At the BEEF-vdW level, Mg4Ga4P3N in I4mm (remark: doubtful: the cell and its end members may not have kept one structure) shows an excess enthalpy over a mechanical mixture of P4/nmm MgGaN and P4/nmm MgGaP of 61.17 meV per atom.